Calculated properties

With r2SCAN+rVV10, we obtain for Ba3SeO6 (R-3) an E_f of -2.31 eV per atom.
With r2SCAN+SOC, we obtain for ZrCu5Ga (P4/mmm) an E_f of 0.12 eV per atom.